formula; space group; system; method; remark; energy of formation [eV]
ZrTa2Si6; No. 21; V_Ta^0 defect, vs. pure elements, 36 atoms/cell; SCAN; doubtful: it includes the strain energy of another functional's geometry; 4.16